Calculated properties

MgYScHfO6 in R3 by r²SCAN0 -> ΔH$_{mix}$ relative to MgY$_{2}$HfO$_{6}$ (R3) and MgSc$_{2}$HfO$_{6}$ (R3) 16.90 meV atom⁻¹